{"compound": "cubic nickel digermanide", "space_group": "Fm-3m", "system": "(111) surface plane, slab thickness = 13.1 Å", "method": "GAM", "remark": "doubtful: it includes the strain energy of another functional's geometry", "surface energy [J/m²]": 0.6}
{"compound": "hexagonal AsHfMo", "space_group": "P-62m", "system": "(10-10) surface plane, slab thickness = 12.2 Å", "method": "PET-OMat-S (machine-learned potential)", "surface energy [J/m²]": 1.8}
{"compound": "RuTlTeO6", "space_group": "P312", "system": "(11-20) surface, 5.3 Å film", "method": "hybrid DFT (HSE06)", "remark": "doubtful: it includes the strain energy of another functional's geometry", "surface energy [J/m²]": 0.6}
{"compound": "tetragonal Cu2Pd3", "space_group": "P4/mmm", "system": "(101) surface plane, slab thickness = 10.8 Å", "method": "HSEsol", "remark": "doubtful: it includes the strain energy of another functional's geometry", "surface energy [J/m²]": 1.8}
{"compound": "NaSO2", "space_group": "P2/c", "system": "(001) surface, 8.6 Å film", "method": "DFT-PBEsol", "surface energy [J/m²]": 0.5}
{"compound": "trigonal Ba2S3Y", "space_group": "P-3m1", "system": "(10-10) surface plane, slab thickness = 14.4 Å", "method": "r²SCAN+rVV10", "surface energy [J/m²]": 0.9}
{"compound": "L12 Pd3Ti", "system": "(311) surface plane, slab thickness = 7.0 Å", "method": "EAM (force field)", "surface energy [J/m²]": 1.7}
{"compound": "Co3Pt2NiSi3", "space_group": "P3m1", "system": "(11-20) surface, 5.7 Å film", "method": "DFT-PBEsol", "surface energy [J/m²]": 2.1}
{"compound": "Ca4PtAu", "space_group": "P4/mmm", "system": "(101) surface, 8.1 Å film", "method": "mBEEF", "remark": "doubtful: it includes the strain energy of another functional's geometry", "surface energy [J/m²]": 0.4}
{"compound": "hexagonal Cu2Ni7", "space_group": "P-62m", "system": "(10-10) surface plane, slab thickness = 11.7 Å", "method": "DFT (r2SCAN)", "surface energy [J/m²]": 1.9}
{"compound": "GaAlP2", "space_group": "R-3m", "system": "(11-20) surface, 3.8 Å film", "method": "PET-OMAD-S (machine-learned potential)", "surface energy [J/m²]": 0.9}
{"compound": "hexagonal Al3Cr", "space_group": "P6_3/mmc", "system": "(0001) surface plane, slab thickness = 4.5 Å", "method": "hybrid DFT (HSE06)", "remark": "doubtful: it includes the strain energy of another functional's geometry", "surface energy [J/m²]": 1.0}
{"compound": "triclinic Ir3Ti4", "space_group": "P-1", "system": "(010) surface plane, slab thickness = 11.5 Å", "method": "DFT (r2SCAN)", "surface energy [J/m²]": 2.1}
{"compound": "orthorhombic S2TeTl2", "space_group": "Cmc2_1", "system": "(110) surface plane, slab thickness = 17.8 Å", "method": "DFT (r2SCAN)", "surface energy [J/m²]": 0.2}
{"compound": "cubic Ni3Rh", "space_group": "Pm-3m", "system": "(111) surface plane, slab thickness = 4.1 Å", "method": "PBEsol+SOC", "surface energy [J/m²]": 2.2}
{"compound": "triclinic CoCu5Pt4", "space_group": "P-1", "system": "(100) surface plane, slab thickness = 8.5 Å", "method": "DFT-PBEsol", "surface energy [J/m²]": 2.1}
{"compound": "orthorhombic As2InSr2", "space_group": "Cmc2_1", "system": "(100) surface plane, slab thickness = 6.5 Å", "method": "DFT-PBEsol", "surface energy [J/m²]": 0.6}
{"compound": "tetragonal Hf2Ni", "space_group": "I4/mcm", "system": "(101) surface plane, slab thickness = 10.0 Å", "method": "MS2", "remark": "doubtful: it includes the strain energy of another functional's geometry", "surface energy [J/m²]": 2.2}
{"compound": "CaLaInGa", "space_group": "F-43m", "system": "(110) surface, 10.7 Å film", "method": "rVV10", "remark": "doubtful: it includes the strain energy of another functional's geometry", "surface energy [J/m²]": 0.8}
{"compound": "FePd2Au", "space_group": "P4/mmm", "system": "(110) surface, 7.8 Å film", "method": "hybrid DFT (HSE06)", "remark": "doubtful: it includes the strain energy of another functional's geometry", "surface energy [J/m²]": 1.3}
{"compound": "monoclinic S2Sc3Te2", "space_group": "C2/m", "system": "(110) surface plane, slab thickness = 10.7 Å", "method": "DFT-PBEsol", "surface energy [J/m²]": 0.7}
{"compound": "orthorhombic IrPtSi2Zr2", "space_group": "Pmn2_1", "system": "(100) surface plane, slab thickness = 5.8 Å", "method": "PET-OMAD-S (machine-learned potential)", "surface energy [J/m²]": 2.4}
{"compound": "tetragonal Ag5Al4", "space_group": "I4/mmm", "system": "(110) surface plane, slab thickness = 12.3 Å", "method": "r²SCAN+rVV10", "surface energy [J/m²]": 1.2}
{"compound": "ZrSbSe", "space_group": "Immm", "system": "(100) surface, 3.8 Å film", "method": "DFT-PBEsol", "surface energy [J/m²]": 0.9}
{"compound": "monoclinic BaBr2H4O2", "space_group": "C2/c", "system": "(001) surface plane, slab thickness = 7.6 Å", "method": "HSE12s", "remark": "doubtful: it includes the strain energy of another functional's geometry", "surface energy [J/m²]": 0.1}
{"compound": "rhombohedral MgPb3S4", "space_group": "R-3m", "system": "(11-20) surface plane, slab thickness = 6.1 Å", "method": "DFT (LDA)", "remark": "doubtful: it includes the strain energy of another functional's geometry", "surface energy [J/m²]": 0.7}
{"compound": "trigonal AsIn4P3", "space_group": "P3m1", "system": "(11-20) surface plane, slab thickness = 10.5 Å", "method": "DFT-PBEsol", "surface energy [J/m²]": 0.6}
{"compound": "cubic CaZrF6", "space_group": "Fm-3m", "system": "(110) surface, 12.0 Å film", "method": "SevenNet-l3i5 (machine-learned potential)", "surface energy [J/m²]": 0.6}
{"compound": "Ni5Zn2As", "space_group": "I4/mmm", "system": "(100) surface, 9.0 Å film", "method": "HSE12s", "remark": "doubtful: it includes the strain energy of another functional's geometry", "surface energy [J/m²]": 1.5}
{"compound": "Mg8In3", "space_group": "C2/m", "system": "(100) surface, 9.6 Å film", "method": "mBEEF", "remark": "doubtful: it includes the strain energy of another functional's geometry", "surface energy [J/m²]": 0.8}
{"compound": "IrNiCu2", "space_group": "P4mm", "system": "(110) surface, 7.4 Å film", "method": "DFT (LDA)", "remark": "doubtful: it includes the strain energy of another functional's geometry", "surface energy [J/m²]": 3.0}
{"compound": "trigonal BiHSrZn", "space_group": "P3m1", "system": "(11-20) surface plane, slab thickness = 6.7 Å", "method": "hybrid DFT (HSE06)", "surface energy [J/m²]": 0.5}